Formula	Space group	Method	Result
RhCrV	#129	r2SCAN	ε″ (interband, 0.5 eV) 49; ε″ (interband, 0.75 eV) 59; ε″ (interband, 1 eV) 42; ε″ (interband, 1.25 eV) 39; ε″ (interband, 1.5 eV) 37; ε″ (interband, 2 eV) 36
MgZr2Cu	P4mm	r2SCAN	ε″ (interband, 0.5 eV) 46; ε″ (interband, 0.75 eV) 47; ε″ (interband, 1 eV) 41; ε″ (interband, 1.25 eV) 40; ε″ (interband, 1.5 eV) 32; ε″ (interband, 2 eV) 24
Zn₃PtY₃Si₂	#189	r2SCAN	ε″ (interband, 3 eV) 16; ε″ (interband, 5 eV) 9.2
ZnPdY	#63	r2SCAN	ε″ (interband, 3 eV) 6.3; ε″ (interband, 5 eV) 6.8
Ga₂Au₂Ba₃	#71	r2SCAN	ε″ (interband, 3 eV) 4.7; ε″ (interband, 5 eV) 6.4
Ba2Pt6InAs	R-3m	r2SCAN	ε″ (interband, 3 eV) 11; ε″ (interband, 5 eV) 5.6
LaNiCu2Zn	Imm2	r2SCAN	ε″ (interband, 0.5 eV) 81; ε″ (interband, 0.75 eV) 69; ε″ (interband, 1 eV) 41; ε″ (interband, 1.25 eV) 24; ε″ (interband, 1.5 eV) 21; ε″ (interband, 2 eV) 17
Sn₆Fe₆Mg	#191	r2SCAN	ε″ (interband, 0.5 eV) 58; ε″ (interband, 0.75 eV) 42; ε″ (interband, 1 eV) 40; ε″ (interband, 1.25 eV) 38; ε″ (interband, 1.5 eV) 27; ε″ (interband, 2 eV) 23
Ba3Sn2Bi3	C2/m	r2SCAN+rVV10	ε″ (interband, 0.5 eV) 16; ε″ (interband, 0.75 eV) 19; ε″ (interband, 1 eV) 19; ε″ (interband, 1.25 eV) 20; ε″ (interband, 1.5 eV) 14; ε″ (interband, 2 eV) 16
AgPd₆Sb	#123	r2SCAN	ε″ (interband, 3 eV) 11; ε″ (interband, 5 eV) 5.3
Sc₆SiAs₂Te₃	#12	r2SCAN	ε″ (interband, 0.5 eV) 0.91; ε″ (interband, 0.75 eV) 1.2; ε″ (interband, 1 eV) 3.4; ε″ (interband, 1.25 eV) 8.3; ε″ (interband, 1.5 eV) 11; ε″ (interband, 2 eV) 11
Hf2GaAl	P21/m	r2SCAN	ε″ (interband, 0.5 eV) 30; ε″ (interband, 0.75 eV) 21; ε″ (interband, 1 eV) 18; ε″ (interband, 1.25 eV) 16; ε″ (interband, 1.5 eV) 15; ε″ (interband, 2 eV) 15
GaRu₃Y₃	#63	r2SCAN	ε″ (interband, 3 eV) 16; ε″ (interband, 5 eV) 7.0
GaNiCoZr	#216	r2SCAN	ε″ (interband, 0.5 eV) 8.6; ε″ (interband, 0.75 eV) 11; ε″ (interband, 1 eV) 14; ε″ (interband, 1.25 eV) 14; ε″ (interband, 1.5 eV) 16; ε″ (interband, 2 eV) 33
Ti2Ir2PdCuAl2	P-4m2	r2SCAN	ε″ (interband, 3 eV) 13; ε″ (interband, 5 eV) 10
In₂AgTe₄	#82	r2SCAN+rVV10	ε″ (interband, 3 eV) 7.1; ε″ (interband, 5 eV) 9.8